crystal & case & method & remark & result \\
\hline
amorphous oxide with a metal composition of In:Ga:Zn = 1:2:1 & Zn atom (bonded to 4 O; 3.44 Å from the defect) (the higher in coupling of 2 such) at interstitial H (charge -1; as H on metal; nearest metals Ga at 1.6 Å, In at 2.1 Å, Zn at 2.9 Å, Zn at 3.4 Å and Zn at 3.4 Å) & r2SCAN meta-GGA & such values missed their lab check; a learned potential made the glass; usually not the lowest form at this charge; includes a lasting rearrangement of the glass & ⁶⁷Zn quadrupole coupling constant (C_Q) 20.9 MHz; η_Q 0.58 \\
amorphous ternary oxide containing indium and zinc in a mole ratio of 1 to 2 & Zn atom (bonded to 4 O; 2.73 Å from the defect) at an O vacancy holding two H (charge +2; as one H on metal and a hydroxyl; the missing O was bonded to 1 In and 3 Zn; nearest metals Zn at 1.7 Å, In at 1.9 Å, Zn at 2.2 Å, Zn at 2.7 Å and In at 3.3 Å) & LAK on r2SCAN geometries & such values missed their lab check; a learned potential made the glass; the sign means little, as η is near 1 & ⁶⁷Zn quadrupole coupling constant (C_Q) 11.5 MHz \\
amorphous In-Zn oxide (In:Zn = 1:5) & Zn atom (bonded to 4 O; 2.71 Å from the defect) at an O vacancy with one H 2.6 Å away (charge +1; as H on metal; the missing O was bonded to 1 In and 3 Zn; the metals nearest to the vacant site are Zn at 2.4 Å, Zn at 2.6 Å, Zn at 2.7 Å, In at 2.9 Å and Zn at 3.1 Å) & HSE06 on r2SCAN geometries & such values missed their lab check; a learned potential made the glass; includes a lasting rearrangement of the glass & ⁶⁷Zn quadrupole coupling constant (C_Q) -35.6 MHz \\
amorphous ternary oxide containing gallium and zinc in a mole ratio of 1 to 2 & Zn atom (bonded to 4 O; 2.70 Å from the defect) at interstitial H (charge -1; as a hydroxyl; nearest metals Zn at 2.5 Å, Zn at 2.6 Å, Ga at 2.7 Å, Zn at 2.7 Å and Ga at 2.7 Å) & r2SCAN meta-GGA & such values missed their lab check; a learned potential made the glass; metals trap two of the electrons, and in HSE06 such forms are almost never as stable as charge +1; includes a lasting rearrangement of the glass & ⁶⁷Zn quadrupole coupling constant (C_Q) 28.3 MHz; η_Q 0.67 \\
amorphous ternary oxide containing gallium and zinc in a mole ratio of 1 to 1 & Zn atom (bonded to 4 O; 2.86 Å from the defect) at an O vacancy holding two H (charge 0; as two H on metals; the missing O was bonded to 2 Ga and 1 Zn; nearest metals Ga at 1.7 Å, Ga at 2.0 Å, Zn at 2.4 Å, Zn at 3.0 Å and Zn at 3.3 Å) & HSE06 on r2SCAN geometries & such values missed their lab check; a learned potential made the glass & ⁶⁷Zn quadrupole coupling constant (C_Q) 23.1 MHz \\
amorphous ternary oxide containing indium and zinc in a mole ratio of 1 to 3 & Zn atom (bonded to 4 O; 3.52 Å from the defect) (the lower in coupling of 2 such) at interstitial H (charge -1; as a hydroxyl; nearest metals Zn at 2.2 Å, Zn at 2.4 Å, Zn at 2.5 Å, Zn at 2.5 Å and Zn at 2.6 Å) & LAK on r2SCAN geometries & such values missed their lab check; a learned potential made the glass; it may ionize in a larger cell; metals trap two of the electrons, and in HSE06 such forms are almost never as stable as charge +1 & ⁶⁷Zn quadrupole coupling constant (C_Q) -26.2 MHz \\
amorphous In-Ga-Zn oxide (In:Ga:Zn = 1:3:6) & Zn atom (bonded to 4 O; 2.03 Å from the defect) at an O vacancy (charge +2; the missing O was bonded to 1 Ga and 3 Zn; nearest metals Zn at 2.0 Å, Zn at 2.1 Å, Zn at 2.1 Å, Ga at 2.5 Å and Zn at 3.2 Å) & HSE06 on r2SCAN geometries & such values missed their lab check; a learned potential made the glass & ⁶⁷Zn quadrupole coupling constant (C_Q) 20.7 MHz \\
amorphous oxide with a metal composition of In:Ga:Zn = 1:1:2 & Zn atom (bonded to 4 O; 3.77 Å from the defect) at an O vacancy (charge +2; the missing O was bonded to 2 In, 1 Ga and 1 Zn; nearest metals In at 2.3 Å, Zn at 2.5 Å, Ga at 2.8 Å, In at 2.8 Å and Ga at 3.0 Å) & r2SCAN meta-GGA & such values missed their lab check; a learned potential made the glass & ⁶⁷Zn quadrupole coupling constant (C_Q) -26.3 MHz; η_Q 0.34 \\
amorphous ternary oxide containing indium and zinc in a mole ratio of 2 to 1 & Zn atom (bonded to 4 O; to 5 O without the defect; 2.64 Å from the defect) at interstitial H (charge -1; as H on metal; nearest metals In at 1.8 Å, In at 1.9 Å, Zn at 2.6 Å, In at 3.2 Å and Zn at 3.5 Å) & r2SCAN meta-GGA & such values missed their lab check; a learned potential made the glass; usually not the lowest form at this charge & ⁶⁷Zn quadrupole coupling constant (C_Q) 22.0 MHz; η_Q 0.80 \\
amorphous ternary oxide containing gallium and zinc in a mole ratio of 1 to 5 & Zn atom (neighbours O at 1.92 and 2.05 Å; H at 1.77 Å; nearest metal Zn at 2.35 Å; 1.53 Å from the defect) at an O vacancy with one H 2.6 Å away (charge -1; as H on metal; the missing O was bonded to 1 Ga and 2 Zn; the metals nearest to the vacant site are Zn at 1.4 Å, Zn at 1.5 Å, Zn at 1.8 Å, Ga at 2.5 Å and Zn at 2.9 Å) & LAK on r2SCAN geometries & such values missed their lab check; a learned potential made the glass; it may ionize in a larger cell; metals trap two of the electrons, and in HSE06 such forms are almost never as stable as charge +1; the sign means little, as η is near 1 & ⁶⁷Zn quadrupole coupling constant (C_Q) -20.1 MHz; η_Q 0.90 \\
amorphous oxide with a metal composition of In:Ga:Zn = 5:1:3 & Zn atom (bonded to 4 O at 1.94 to 2.08 Å), defect-free, melt-quenched sample 5 & HSE06 on r2SCAN geometries & such values missed their lab check; a learned potential made the glass & ⁶⁷Zn quadrupole coupling constant (C_Q) 40.7 MHz \\
amorphous In-Ga-Zn oxide (In:Ga:Zn = 2:1:3) & Zn atom (bonded to 4 O; 3.44 Å from the defect) at interstitial H (charge +1; as a hydroxyl; nearest metals Ga at 2.5 Å, In at 2.5 Å, Ga at 2.8 Å, Zn at 2.9 Å and In at 2.9 Å) & r2SCAN meta-GGA & such values missed their lab check; a learned potential made the glass & ⁶⁷Zn quadrupole coupling constant (C_Q) 23.8 MHz; η_Q 0.35 \\
amorphous oxide with a metal composition of In:Ga:Zn = 2:1:2 & Zn atom (bonded to 4 O; 2.36 Å from the defect) at interstitial H (charge -1; as a hydroxyl; nearest metals Ga at 2.3 Å, Zn at 2.4 Å, In at 2.9 Å, Zn at 3.1 Å and In at 3.3 Å) & LAK on r2SCAN geometries & such values missed their lab check; a learned potential made the glass; the structure isn't a minimum in HSE06; metals trap two of the electrons, and in HSE06 such forms are almost never as stable as charge +1; includes a lasting rearrangement of the glass; the sign means little, as η is near 1 & ⁶⁷Zn quadrupole coupling constant (C_Q) -10.2 MHz \\
amorphous ternary oxide containing gallium and zinc in a mole ratio of 2 to 1 & Zn atom (bonded to 4 O; 2.47 Å from the defect) at interstitial H (charge +1; as a hydroxyl; nearest metals Ga at 2.3 Å, Zn at 2.5 Å, Zn at 2.5 Å, Ga at 2.9 Å and Ga at 3.1 Å) & r2SCAN meta-GGA & such values missed their lab check; a learned potential made the glass & ⁶⁷Zn quadrupole coupling constant (C_Q) -17.6 MHz; η_Q 0.53 \\
InGaZnO4 with an amorphous structure & Zn atom (neighbours O at 1.96, 2.00 and 2.03 Å; H at 1.57 Å; nearest metal Zn at 2.72 Å; 1.57 Å from the defect) at an O vacancy with one H 2.3 Å away (charge +1; as H on metal; the missing O was bonded to 1 In, 1 Ga and 2 Zn; the metals nearest to the vacant site are Ga at 2.0 Å, Zn at 2.2 Å, Zn at 2.4 Å, In at 3.0 Å and Ga at 3.1 Å) & r2SCAN meta-GGA & such values missed their lab check; a learned potential made the glass & ⁶⁷Zn quadrupole coupling constant (C_Q) -18.3 MHz; η_Q 0.74 \\
amorphous oxide with a metal composition of In:Ga:Zn = 3:1:1 & Zn atom (bonded to 4 O at 1.88 to 2.11 Å), defect-free, melt-quenched sample 8 & HSE06 on r2SCAN geometries & such values missed their lab check; a learned potential made the glass & ⁶⁷Zn quadrupole coupling constant (C_Q) 29.8 MHz \\
amorphous oxide with a metal composition of In:Ga:Zn = 5:1:6 & Zn atom (bonded to 4 O; 3.54 Å from the defect) at an O vacancy with one H 3.7 Å away (charge -1; as H on metal; the missing O was bonded to 2 In and 2 Zn; the metals nearest to the vacant site are Zn at 1.8 Å, In at 2.0 Å, Zn at 2.3 Å, In at 2.7 Å and In at 3.4 Å) & LAK on r2SCAN geometries & such values missed their lab check; a learned potential made the glass; it may ionize in a larger cell; metals trap two of the electrons, and in HSE06 such forms are almost never as stable as charge +1 & ⁶⁷Zn quadrupole coupling constant (C_Q) 13.6 MHz \\